compound  symmetry  case  functional  result
(100) MoSi$_{2}$Ti surface  Imm2  slab thickness = 9.2 Å  LDA  density of states N(E) averaged over approximately E$_{F}$ ± 0.2 eV 0.548 states/eV per atom
Fe2Co  -  (010) film, about 8 Å thick ({110} on the underlying cubic axes), with Ru for the outermost Fe  PBEsol  density of states N(E) averaged over approximately E$_{F}$ ± 0.2 eV 1.297 states/eV per atom; spin polarization P close to the Fermi level -6.97 %; largest on-site spin moment 2.332 μB